Computed values

crystal  system  theory  remark  result
O-vacancy defect in a-In-Ga-Zn-O of metal composition In:Ga:Zn = 1:3:2 (atomic)  168-atom sample no. 1  HISS + transition-state theory with r²SCAN prefactors  a learned potential made the glass; not checked against measurements; corrected for the glass's own relaxation  log10 of the defect's diffusivity in cm²/s (charge +2, at 100 °C) -26.0; log10 of the defect's diffusivity in cm²/s (charge +2, at 200 °C) -20.8; log10 of the defect's diffusivity in cm²/s (charge +2, at 300 °C) -17.4; log10 of the defect's diffusivity in cm²/s (charge +2, at 400 °C) -15.1
O vacancy in amorphous Ga–Zn–O with a cation ratio Ga:Zn of 1:2  156-atom sample no. 1  r²SCAN + transition-state theory  a learned potential made the glass; not checked against measurements  log10 of the defect's diffusivity in cm²/s (at 100 °C, Fermi level at the conduction band minimum, with trapping at charge 0) -19.7; log10 of the defect's diffusivity in cm²/s (at 200 °C, Fermi level at the conduction band minimum, with trapping at charge 0) -16.0; log10 of the defect's diffusivity in cm²/s (at 300 °C, Fermi level at the conduction band minimum, with trapping at charge 0) -13.6; log10 of the defect's diffusivity in cm²/s (at 400 °C, Fermi level at the conduction band minimum, with trapping at charge 0) -11.9
H_i in amorphous InGaZnO$_4$ with a low mass density of 5.24 g/cm³  168-atom sample no. 1  HISS + transition-state theory with r²SCAN prefactors  a learned potential made the glass; the activation energy is too high, to judge by measurements  log10 of the defect's diffusivity in cm²/s (at 100 °C, Fermi level at the conduction band minimum, with trapping at charge -1) -26.1; log10 of the defect's diffusivity in cm²/s (at 200 °C, Fermi level at the conduction band minimum, with trapping at charge -1) -20.6; log10 of the defect's diffusivity in cm²/s (at 300 °C, Fermi level at the conduction band minimum, with trapping at charge -1) -17.1; log10 of the defect's diffusivity in cm²/s (at 400 °C, Fermi level at the conduction band minimum, with trapping at charge -1) -14.6
amorphous indium gallium zinc oxide (In:Ga:Zn = 1:3:6 in atomic ratio) with interstitial hydrogen  154-atom sample no. 6  HSE06 + transition-state theory with r²SCAN prefactors  a learned potential made the glass; the activation energy is too high, to judge by measurements  log10 of the defect's diffusivity in cm²/s (at 100 °C, Fermi level at the conduction band minimum, with trapping at charge -1) -14.1; log10 of the defect's diffusivity in cm²/s (at 200 °C, Fermi level at the conduction band minimum, with trapping at charge -1) -11.4; log10 of the defect's diffusivity in cm²/s (at 300 °C, Fermi level at the conduction band minimum, with trapping at charge -1) -9.7; log10 of the defect's diffusivity in cm²/s (at 400 °C, Fermi level at the conduction band minimum, with trapping at charge -1) -8.5
H_i in a-In-Zn-O (In:Zn = 1:2)  156-atom sample no. 1  r²SCAN + transition-state theory  a learned potential made the glass; the activation energy is too high, to judge by measurements  log10 of the defect's diffusivity in cm²/s (charge +1, at 100 °C) -16.6; log10 of the defect's diffusivity in cm²/s (charge +1, at 200 °C) -13.4; log10 of the defect's diffusivity in cm²/s (charge +1, at 300 °C) -11.3; log10 of the defect's diffusivity in cm²/s (charge +1, at 400 °C) -9.8
H_i in a-In-Ga-O (In:Ga = 2:1)  180-atom sample no. 7  HSE06 + transition-state theory with r²SCAN prefactors  a learned potential made the glass; the activation energy is too high, to judge by measurements  log10 of the defect's diffusivity in cm²/s (charge +1, at 100 °C) -20.1; log10 of the defect's diffusivity in cm²/s (charge +1, at 200 °C) -16.0; log10 of the defect's diffusivity in cm²/s (charge +1, at 300 °C) -13.4; log10 of the defect's diffusivity in cm²/s (charge +1, at 400 °C) -11.6
amorphous indium gallium zinc oxide (In:Ga:Zn = 1:1:2 in atomic ratio) with interstitial hydrogen  162-atom sample no. 5  DD-PBE0 + transition-state theory with r²SCAN prefactors  a learned potential made the glass; the activation energy is too high, to judge by measurements  log10 of the defect's diffusivity in cm²/s (charge +1, at 100 °C) -18.8; log10 of the defect's diffusivity in cm²/s (charge +1, at 200 °C) -15.1; log10 of the defect's diffusivity in cm²/s (charge +1, at 300 °C) -12.7; log10 of the defect's diffusivity in cm²/s (charge +1, at 400 °C) -11.0
O-vacancy defect in a-In-Ga-Zn-O of metal composition In:Ga:Zn = 4:2:3 (atomic)  168-atom sample no. 3  r²SCAN + transition-state theory  a learned potential made the glass; not checked against measurements; corrected for the glass's own relaxation  log10 of the defect's diffusivity in cm²/s (at 100 °C, Fermi level at the conduction band minimum, with trapping at charge 0) -19.7; log10 of the defect's diffusivity in cm²/s (at 200 °C, Fermi level at the conduction band minimum, with trapping at charge 0) -15.5; log10 of the defect's diffusivity in cm²/s (at 300 °C, Fermi level at the conduction band minimum, with trapping at charge 0) -12.8; log10 of the defect's diffusivity in cm²/s (at 400 °C, Fermi level at the conduction band minimum, with trapping at charge 0) -11.0
O-vacancy defect in a-In-Ga-Zn-O of metal composition In:Ga:Zn = 2:3:1 (atomic)  174-atom sample no. 6  HSE06 + transition-state theory with r²SCAN prefactors  a learned potential made the glass; not checked against measurements; a lower path may be missing  log10 of the defect's diffusivity in cm²/s (charge +2, at 100 °C) -24.8; log10 of the defect's diffusivity in cm²/s (charge +2, at 200 °C) -19.9; log10 of the defect's diffusivity in cm²/s (charge +2, at 300 °C) -16.7; log10 of the defect's diffusivity in cm²/s (charge +2, at 400 °C) -14.4
O-vacancy defect in a-In-Ga-Zn-O of metal composition In:Ga:Zn = 4:1:1 (atomic)  174-atom sample no. 6  DD-PBE0 + transition-state theory with r²SCAN prefactors  a learned potential made the glass; not checked against measurements  log10 of the defect's diffusivity in cm²/s (charge +2, at 100 °C) -14.5; log10 of the defect's diffusivity in cm²/s (charge +2, at 200 °C) -11.6; log10 of the defect's diffusivity in cm²/s (charge +2, at 300 °C) -9.8; log10 of the defect's diffusivity in cm²/s (charge +2, at 400 °C) -8.6
amorphous indium gallium zinc oxide (In:Ga:Zn = 1:1:4 in atomic ratio) with interstitial hydrogen  156-atom sample no. 1  DD-PBE0 + transition-state theory with r²SCAN prefactors  a learned potential made the glass; the activation energy is too high, to judge by measurements  log10 of the defect's diffusivity in cm²/s (charge +1, at 100 °C) -16.2; log10 of the defect's diffusivity in cm²/s (charge +1, at 200 °C) -13.0; log10 of the defect's diffusivity in cm²/s (charge +1, at 300 °C) -11.0; log10 of the defect's diffusivity in cm²/s (charge +1, at 400 °C) -9.5
O vacancy in amorphous In–Ga–O with a cation ratio In:Ga of 1:1  180-atom sample no. 6  r²SCAN + transition-state theory  a learned potential made the glass; not checked against measurements  log10 of the defect's diffusivity in cm²/s (charge +2, at 100 °C) -18.1; log10 of the defect's diffusivity in cm²/s (charge +2, at 200 °C) -14.8; log10 of the defect's diffusivity in cm²/s (charge +2, at 300 °C) -12.7; log10 of the defect's diffusivity in cm²/s (charge +2, at 400 °C) -11.3
O vacancy in amorphous In–Zn–O with a cation ratio In:Zn of 5:1  174-atom sample no. 1  HSE06 + transition-state theory with r²SCAN prefactors  a learned potential made the glass; not checked against measurements  log10 of the defect's diffusivity in cm²/s (at 100 °C, Fermi level at the conduction band minimum, with trapping at charge 0) -18.1; log10 of the defect's diffusivity in cm²/s (at 200 °C, Fermi level at the conduction band minimum, with trapping at charge 0) -14.6; log10 of the defect's diffusivity in cm²/s (at 300 °C, Fermi level at the conduction band minimum, with trapping at charge 0) -12.3; log10 of the defect's diffusivity in cm²/s (at 400 °C, Fermi level at the conduction band minimum, with trapping at charge 0) -10.8
H_i in a-Ga-Zn-O (Ga:Zn = 1:5)  150-atom sample no. 3  DD-PBE0 + transition-state theory with r²SCAN prefactors  a learned potential made the glass; the activation energy is too high, to judge by measurements  log10 of the defect's diffusivity in cm²/s (at 100 °C, Fermi level at the conduction band minimum, with trapping at charge -1) -15.2; log10 of the defect's diffusivity in cm²/s (at 200 °C, Fermi level at the conduction band minimum, with trapping at charge -1) -12.2; log10 of the defect's diffusivity in cm²/s (at 300 °C, Fermi level at the conduction band minimum, with trapping at charge -1) -10.4; log10 of the defect's diffusivity in cm²/s (at 400 °C, Fermi level at the conduction band minimum, with trapping at charge -1) -9.1
O vacancy in amorphous Ga–Zn–O with a cation ratio Ga:Zn of 5:1  174-atom sample no. 8  HSE06 (relaxed in HSE06) + transition-state theory with r²SCAN prefactors  a learned potential made the glass; not checked against measurements  log10 of the defect's diffusivity in cm²/s (at 100 °C, Fermi level at the conduction band minimum, with trapping at charge 0) -32.2; log10 of the defect's diffusivity in cm²/s (at 200 °C, Fermi level at the conduction band minimum, with trapping at charge 0) -25.6; log10 of the defect's diffusivity in cm²/s (at 300 °C, Fermi level at the conduction band minimum, with trapping at charge 0) -21.4; log10 of the defect's diffusivity in cm²/s (at 400 °C, Fermi level at the conduction band minimum, with trapping at charge 0) -18.4
hydrogen interstitial in a-Ga$_2$O$_3$  180-atom sample no. 8  r²SCAN + transition-state theory  a learned potential made the glass; the activation energy is too high, to judge by measurements  log10 of the defect's diffusivity in cm²/s (charge +1, at 100 °C) -19.3; log10 of the defect's diffusivity in cm²/s (charge +1, at 200 °C) -15.6; log10 of the defect's diffusivity in cm²/s (charge +1, at 300 °C) -13.2; log10 of the defect's diffusivity in cm²/s (charge +1, at 400 °C) -11.5